Simulation summary

[AM05] Sc2Pd2Zn in #12: density of states within about 0.4 eV of the Fermi energy = 0.718 states/eV per atom
[SCAN] Ti3CoIr2Al6 in #65, P = 15 GPa: density of states within about 0.4 eV of the Fermi energy = 0.552 states/eV per atom
[rev-vdW-DF2] Sr2CdAgIn2 in #8: density of states within about 0.4 eV of the Fermi energy = 0.479 states/eV per atom
[r²SCAN] HfTi2V6Mn3 in #71: density of states within about 0.4 eV of the Fermi energy = 0.978 states/eV per atom, highest Γ-point phonon frequency of the simulation cell = 315.2 cm^-1, mixing enthalpy with respect to Immm TiV2Mn and Immm HfV2Mn = 4.117 meV/atom